Within r²SCAN+rVV10, the reaction O-H* + InMe3 → O-InMe2* + CH4 (InMe3 = trimethylindium) at a full inhibitor layer of aniline (bound by aniline + OH* → C6H6N* + H2O; 4.2 per nm²) on a-HfO2 slab with 6.7 surface OH per nm² (supercell area of 1.19 nm²) (remark: not checked against measurements; one patch of a glass that a learned potential made) is found to have a transition-state energy relative to the separated reactants of 0.71 eV, an energy barrier with respect to the adsorbed state of 1.38 eV, a shift of the transition-state energy by the inhibitor, inhibited less uninhibited surface, each at its best site of 1.54 eV, a reaction energy before product desorption, relative to the separated reactants of -1.06 eV and an energy of the separated products relative to the separated reactants of -1.61 eV.